Computed values

We ran ωB97M-V/C-PCM//B3LYP-D4 on the aqueous Si(OSiH3)2F-OSiH3 + HF reaction (Si–O cleavage, SiO2 cluster model) (3 further explicit waters, etchant at 1 mol/L, associative path) (remark: this method missed its lab check; the change with temperature is unreliable) and found that its base-10 logarithm of the per-bond Eyring rate in s⁻¹ at 80 °C and an etchant concentration of 1 mol L⁻¹ is 3.5.
When vacancy-mediated Co diffusion in cubic TiRu (space group Pm-3m) (on Ti's site, paired with a vacancy of Ti) is calculated with RPBE on r2SCAN geometries (remark: the same calculation in r2SCAN missed its lab check; an upper bound), the diffusion activation energy at constant vacancy concentration is 2.68 eV.
When orthorhombic AlPd5 (space group Pnma) is calculated with RPBE//rev-vdW-DF2 (remark: not checked against measurements; counts from a falsely ferromagnetic state of an element), the Gibbs free energy of formation at 200 °C (harmonic approximation) is -0.449 eV per atom, the Gibbs free energy of formation at 300 °C (harmonic approximation) is -0.448 eV per atom and the Gibbs free energy of formation at 400 °C (harmonic approximation) is -0.448 eV per atom.
When adsorbed AlH(CH3)Cl on the Al-terminated γ-TiAl(110) surface is calculated with optB88-vdW//rev-vdW-DF2 (remark: the same calculation in rev-vdW-DF2 missed its lab check), the energy of adsorption (negative = exothermic) is -1.77 eV and the E_f (vs. Al(s), CH4(g), HCl(g), H2(g)) is -2.00 eV.
When the reaction Hf(NMe2)4 → HfC8H24N4(H)* (in which the surface's O-H bond parts, with what it took from the surface in brackets; Hf(NMe2)4 = tetrakis(dimethylamido)hafnium) at a full inhibitor layer of methanesulfonic acid (bound by MeSO3H + OH* → CH3SO3* + H2O; 4.2 per nm²) on non-crystalline HfO2 with 6.7 surface OH groups per square nanometer (1.19 nm² cell) is calculated with optB88-vdW//r2SCAN+rVV10 (remark: not checked against measurements; a product has no bond to the surface, and might desorb; one patch of a glass that a learned potential made; other bonds change too), the reaction energy from the separated reactants to the adsorbed products is -0.89 eV.
We ran r2SCAN ΔSCF on HSE06 geometries on a Si atom (bonded to 1 H at 1.49 Å and 3 Si at 2.36 to 2.39 Å; bonded to the added H; 2.5 Å into the Si from the interface) at a regular Si-Si bond with added 2 H (charge 0; 1.3 Å into the Si from the interface) in a stack of structural model 2 of SiO2 on (001)-oriented Si (remark: atoms' shifts narrowly missed their lab check; one small model of the interface; atoms move off their sites; the named bond stays whole, and another breaks; the frozen core made Si's shifts 12% too large in test molecules) and found that its EB(Si 2p, with defect) − EB(Si 2p, same atom without defect) is 0.11 eV.
When Cu substituting for Ta in amorphous Ta39Al14N47 (mean over sites) is calculated with RPBE on r2SCAN geometries (remark: not checked against measurements; a learned potential made the glass), the substitution energy relative to bulk Cu and bulk Ta is 1.59 eV.
We ran PBEsol on polar orthorhombic (Pca21) Hf0.5Zr0.5O2 with S on 3.12% of the anion sites (stress-free, one quasi-random Hf16Zr16O62S2 cell, single domain, axis 1 the long one and 3 along the polarization as counted from fluorite) (remark: not checked against measurements) and found that its piezoelectric modulus e33 is -1.46 C/m², its piezoelectric modulus e31 is -1.33 C/m², its piezoelectric modulus e32 is -1.57 C/m², its piezoelectric modulus e15 is -0.21 C/m² and its piezoelectric modulus e24 is 0.73 C/m².
When pseudomorphic Al/TiN(111) with 1.0 ML of O substituting for the next N layer (2 monolayers) is calculated with r2SCAN+rVV10 (remark: an idealized termination), the E_vac − EF is 4.07 eV, the d_min(first layer–O_sub) is 1.82 Å, the first-layer Bader charge per atom is 0.48 e and the top-layer spin magnetic moment per atom (Hirshfeld, absolute value) is 0.00 μB.
We ran HSE06 ΔSCF on r2SCAN+rVV10 geometries on a surface Si atom (bonded to 3 Si, and to C of the adsorbate; 1.9 Å below the adsorbate-free surface's top heavy atom) beside reacted AlMe2Cl (split into CH3AlCl2 (with Cl from the slab, with no bond to the surface) and CH3 (on Si)) on Si(100)-(2×1), with one Cl on each dimer atom (coverage 0.85 per nm²) (remark: its lab check passed, but had no case like this; other products may be lower) and found that its Si 2p3/2 core-level binding energy (CLBE, from the surface's pre-adsorption vacuum level, aligned to one measured peak) is 105.28 eV and its Si 2p3/2 core-level shift with respect to the substrate line is 0.21 eV.
We ran transition-state theory on RPBE//r2SCAN+rVV10 on the reaction O-H* + BMe3 → O-BMe2* + CH4 (first ligand exchange) on α-cristobalite SiO2(101) surface with 4.9 single silanol groups/nm² (1.63 nm² cell) (remark: r2SCAN+rVV10 missed its lab check on barriers) and found that its log10 of the pseudo-first-order rate constant (s⁻¹) for reaction of a free site with the gas at 1 Torr and 100 °C is -17.4, its log10 of the pseudo-first-order rate constant (s⁻¹) for reaction of a free site with the gas at 1 Torr and 200 °C is -13.7, its log10 of the pseudo-first-order rate constant (s⁻¹) for reaction of a free site with the gas at 1 Torr and 300 °C is -11.3 and its log10 of the pseudo-first-order rate constant (s⁻¹) for reaction of a free site with the gas at 1 Torr and 400 °C is -9.6.
When an extra Pb atom in hydrogenated amorphous silicon carbonitride (SiCN:H) with 39% H (charge 0, mean over cells' lowest sites) is calculated with r2SCAN (remark: this method missed its lab check; the glass is a bond-switching model), the dNN of Pb is 2.13 Å.
We ran harmonic transition-state theory on rev-vdW-DF2 on CHNC(ads) → CH(ads) + CN(ads) on Mo(111) (remark: this method missed its lab check on barriers) and found that its log10 of the forward rate constant in s⁻¹ at 200 °C is 6.6, its log10 of the forward rate constant in s⁻¹ at 300 °C is 7.7, its log10 of the forward rate constant in s⁻¹ at 400 °C is 8.6 and its log10(k_rev/s⁻¹) at 300 °C, per site at unit coverages is -1.8.
We ran r2SCAN on an O vacancy holding one H (charge 0; as H on metal; the missing O was bonded to 1 In and 2 Ga; nearest metals Ga at 1.9 Å, In at 2.1 Å, Ga at 2.1 Å, Ga at 3.1 Å and Ga at 3.6 Å) in amorphous oxide of In and Ga in the atomic ratio 1:5 (remark: not checked against measurements; a learned potential made the glass; this form is never the stable one in HSE06) and found that its root-mean-square width of the entire electron spin resonance spectrum arising from indium, gallium and hydrogen hyperfine interactions is 192.1 mT, its overall ESR hyperfine broadening from In, Ga and H nuclei (standard deviation σ, single dominant nucleus excluded) is 92.2 mT and its fractional spin participation ratio in a supercell of approximately 180 atoms is 0.040.
When gaseous MoF2Cl2 (name: dichlorodifluoromolybdenum) is calculated with r2SCAN-D4//ωB97X-D3(BJ) (remark: not checked against measurements), the VIE is 9.05 eV, the IE_ad is 8.82 eV, the vertical EA is 1.22 eV, the adiabatic electron affinity EA_ad is 2.34 eV and the anion VDE is 3.33 eV.
When one Pd atom on a substrate-free GaS single layer with an isolated S vacancy in the uppermost S plane is calculated with RPBE on r2SCAN+rVV10 geometries (remark: not checked against measurements; from below, a trap on the path costs more to leave), the top-to-bottom penetration barrier (Eb) from the as-landed adsorbed state is 2.96 eV and the ΔE‡ for upward passage through the sheet, relative to the landing site on the lower face is 0.65 eV.
When CH2CCH(ads) → CHCCH(ads) + H(ads) on Si-terminated CoSi2(111) is calculated with rev-vdW-DF2 (remark: not checked against measurements), the reaction energy relative to isolated adsorbed species, without coadsorbate interactions is 0.45 eV.
We ran r2SCAN on an O–O defect pair (O_N–O_i) in β-silicon nitride (in its lowest form at each charge) (remark: not checked against measurements) and found that its (0/−1) charge transition level above the VBM is 0.75 eV, its pressure coefficient of ε(0/-1) − EV is -6 meV/GPa and its rate of change with pressure of EC − ET for the (0/-1) level is 21 meV/GPa.
When tricarbonyl(trimethylenemethane)ruthenium adsorbed on a full inhibitor layer of trimethoxy(propyl)silane (bound by Si(nPr)(OMe)3 → SiC6H15O3* + ½ H2; 1.9 per nm²), less one molecule per cell, on clean (0001) surface of ruthenium (1.57 nm² cell, gas at 10 Pa) is calculated with transition-state theory on optB88-vdW//r2SCAN+rVV10 (remark: not checked against measurements; with estimated vibrations), the log10 of the equilibrium site occupancy (fraction of sites) by the intact molecule at 250 °C, neglecting reactions is -5.0.
We ran r2SCAN on an O atom (bonded to 1 Ga and 2 Zn; 1.73 Å from the defect) at interstitial H (charge +1; as a hydroxyl; nearest metals Ga at 2.4 Å, Ga at 2.6 Å, Zn at 2.6 Å, Zn at 2.6 Å and Zn at 2.6 Å) in amorphous oxide of Ga and Zn in the atomic ratio 1:1 (remark: not checked against measurements; a learned potential made the glass; includes a lasting rearrangement of the glass; without the cell's charged background, about 0.2 eV higher per unit of positive charge; with the core hole its sign may differ) and found that its O 1s binding energy shift in the initial-state approximation, relative to the O mean in the pristine film is 0.22 eV and its ΔEB(O 1s, initial state) with respect to the same site in the defect-free cell is 0.54 eV.
We ran HSE06 on r2SCAN geometries on an O atom (bonded to 1 In, 1 Ga and 2 Zn; 2.87 Å from the defect) at interstitial H (charge -1; as a hydroxyl; nearest metals Zn at 2.3 Å, Zn at 2.4 Å, Ga at 3.0 Å, In at 3.0 Å and Zn at 3.0 Å) in InGaZnO4 in a low-density amorphous state at 5.53 g/cm³ (remark: such values missed their lab check; a learned potential made the glass; metals trap two of the electrons, and in HSE06 such forms are almost never as stable as charge +1; includes a lasting rearrangement of the glass) and found that its oxygen-17 quadrupolar coupling C_Q is -1.62 MHz.
We ran harmonic transition-state theory on r2SCAN+rVV10//rev-vdW-DF2 on SiHOH* → SiOH* + H* on Ru/Si-terminated RuSi(110) with the CsCl structure (remark: the same calculation in rev-vdW-DF2 missed its lab check on barriers) and found that its log10 of the forward rate constant in s⁻¹ at 200 °C is 6.3, its log10 of the forward rate constant in s⁻¹ at 300 °C is 7.5, its log10 of the forward rate constant in s⁻¹ at 400 °C is 8.3 and its log10(k_rev/s⁻¹) at 300 °C, per site at unit coverages is 6.8.
We ran PBE0-D3(BJ)//ωB97X-D3(BJ) on the gas-phase electron-impact dissociative ionization e + B(CF3)2 → B(CF3)⁺ + CF3 + 2e (remark: not checked against measurements) and found that its thermochemical threshold Eth(0 K) is 13.36 eV.
When the reaction Si-Si + H2 → Si-H + H-Si of one molecule with one Si-Si bond in hydrogenated a-SiC containing 42 atom % H (Si40C44H60 supercell) (at one 2.29 Å bond picked for a low transition state, with the attacked Si bonded to 2 C and 2 Si, and the leaving Si to 1 H, 2 C and 1 Si at angles of 94°, 107° and 116° to the bond, with the molecule beside it, before it reacts) is calculated with r2SCAN+rVV10 (remark: the glass is a bond-switching model), the QTAIM charge of the attacked Si center is 1.64 e, the Bader charge on the leaving Si atom is 1.65 e, the partial charge (Bader) on the attacking H of the molecule is -0.02 e and the AIM charge on the hydrogen atom being transferred is 0.01 e.